Calculated properties

Task: estimate the PBE0-D3(BJ) result for the gas-phase reaction AlF3(NMe3) → AlF3 + NMe3 (remark: this method missed its lab check).
Answer: bond dissociation enthalpy at 298 K 187.9 kJ mol⁻¹ and reaction entropy at 298 K and 1 bar 165 J/(mol K)

Q: What does ωB97M-V//PBE0-D3(BJ) give for the gas-phase reaction SiH4 → SiH3 + H?
A: The bond dissociation enthalpy at 298 K is 386.8 kJ mol⁻¹, the Δ_rG (298 K, 1 bar) is 349 kJ mol⁻¹, the Δ_rG (500 K, 1 bar) is 322 kJ mol⁻¹ and the Δ_rG (700 K, 1 bar) is 295 kJ mol⁻¹.

Task: estimate the PBE0-D3(BJ) result for the gas-phase reaction Ti(MeCp)F3 → Ti(MeCp)F2 + F.
Answer: bond dissociation enthalpy at 298 K 506.8 kJ mol⁻¹ and reaction entropy at 298 K and 1 bar 151 J/(mol K)

Q: What does ωB97M(2)//PBE0-D3(BJ) give for the gas-phase reaction AsCl → As + Cl?
A: The bond dissociation enthalpy at 298 K is 302.1 kJ mol⁻¹.

Task: estimate the CCSD(T)//PBE0-D3(BJ) result for the gas-phase reaction Zn(NEtMe)2 → Zn(NEtMe) + NEtMe (remark: not checked against measurements).
Answer: bond dissociation enthalpy at 298 K 317.5 kJ mol⁻¹

Task: estimate the r²SCAN-D4//PBE0-D3(BJ) result for the gas-phase reaction InMe2(iPr) → InMe2 + iPr (remark: not checked against measurements).
Answer: bond dissociation enthalpy at 298 K 192.6 kJ mol⁻¹

Q: What does ωB97M(2)//PBE0-D3(BJ) give for the gas-phase reaction BH3(NCMe) → BH3 + MeCN (NCMe: acetonitrile) (remark: this method missed its lab check)?
A: The bond dissociation enthalpy at 298 K is 82.5 kJ mol⁻¹.

Task: estimate the ωB97M-V//PBE0-D3(BJ) result for the gas-phase reaction Ge(allyl)Me3 → GeMe3 + allyl (remark: not checked against measurements).
Answer: bond dissociation enthalpy at 298 K 271.1 kJ mol⁻¹, Δ_rG (298 K, 1 bar) 222 kJ mol⁻¹, Δ_rG (500 K, 1 bar) 186 kJ mol⁻¹ and Δ_rG (700 K, 1 bar) 151 kJ mol⁻¹

Q: What does ωB97M-V//PBE0-D3(BJ) give for the gas-phase reaction HfF4(C2H4) → HfF4 + C2H4 (remark: not checked against measurements)?
A: The bond dissociation enthalpy at 298 K is 33.0 kJ mol⁻¹, the Δ_rG (298 K, 1 bar) is -2 kJ mol⁻¹, the Δ_rG (500 K, 1 bar) is -28 kJ mol⁻¹ and the Δ_rG (700 K, 1 bar) is -53 kJ mol⁻¹.

Task: estimate the r²SCAN-D4//PBE0-D3(BJ) result for the gas-phase reaction IrF4 → IrF3 + F (remark: not checked against measurements).
Answer: bond dissociation enthalpy at 298 K 422.4 kJ mol⁻¹

Task: estimate the r²SCAN-D4//PBE0-D3(BJ) result for the gas-phase reaction AuMe(C2H4) → AuMe + C2H4 (remark: this method missed its lab check).
Answer: bond dissociation enthalpy at 298 K 122.3 kJ mol⁻¹

Task: estimate the ωB97M-V//PBE0-D3(BJ) result for the gas-phase reaction Rh(hfac)(CO)2 → Rh(hfac)(CO) + CO (hfac: hexafluoroacetylacetonato) (remark: not checked against measurements).
Answer: bond dissociation enthalpy at 298 K 200.3 kJ mol⁻¹, Δ_rG (298 K, 1 bar) 152 kJ mol⁻¹, Δ_rG (500 K, 1 bar) 118 kJ mol⁻¹ and Δ_rG (700 K, 1 bar) 84 kJ mol⁻¹

Q: What does CCSD(T)//PBE0-D3(BJ) give for the gas-phase reaction ReO3(OMe) → ReO3 + OMe (remark: not checked against measurements)?
A: The bond dissociation enthalpy at 298 K is 400.8 kJ mol⁻¹.

Q: What does CCSD(T)//PBE0-D3(BJ) give for the gas-phase reaction BH2(OtBu) → BH2 + OtBu (remark: not checked against measurements)?
A: The bond dissociation enthalpy at 298 K is 589.1 kJ mol⁻¹.

Task: estimate the r²SCAN-D4//PBE0-D3(BJ) result for the gas-phase reaction Si(NCO)(OMe)3 → Si(OMe)3 + NCO (remark: not checked against measurements).
Answer: bond dissociation enthalpy at 298 K 512.2 kJ mol⁻¹

Q: What does r²SCAN-D4//PBE0-D3(BJ) give for the gas-phase reaction PbEt → Pb + Et (remark: spin-orbit coupling is treated only roughly)?
A: The bond dissociation enthalpy at 298 K is 106.2 kJ mol⁻¹.